r2SCAN run on Ti2WSi6 (space group P6222, #180) finished: density = 6.05 g/cm³, energy above competing phases = -3 meV/atom, cohesive energy = 5.51 eV/atom, states at Fermi level = 0.24 per eV per atom
r2SCAN run on TiGeSi (space group Cmcm, #63) finished: density = 5.43 g/cm³, energy above competing phases = 56 meV/atom, cohesive energy = 4.89 eV/atom, states at Fermi level = 0.23 per eV per atom
r²SCAN+U run on BiMg2V3O12 (space group C2/c, #15) finished: density = 4.33 g/cm³, energy above competing phases = 58 meV/atom
r2SCAN run on layered LiCoO2 (space group R-3m) finished: density = 5.11 g/cm³, energy above competing phases = -60 meV/atom, cohesive energy = 4.73 eV/atom; vs experiment: density 5.1 g/cm³ (layered, theoretical density)
r²SCAN+U run on ZnV7O17 (space group C2, #5) finished: density = 3.18 g/cm³, energy above competing phases = 16 meV/atom
r²SCAN+rVV10 run on Sn2TaF9 (space group P213) finished: density = 4.62 g/cm³, energy above competing phases = 28 meV/atom, cohesive energy = 4.87 eV/atom
r2SCAN run on La5Ni6MoN18 (space group Cm, #8) finished: density = 4.88 g/cm³, energy above competing phases = 168 meV/atom, cohesive energy = 5.11 eV/atom, states at Fermi level = 0.38 per eV per atom
r²SCAN+rVV10 run on TlScAl4CSe6 (space group F-43m, #216) finished: density = 4.74 g/cm³, cohesive energy = 4.50 eV/atom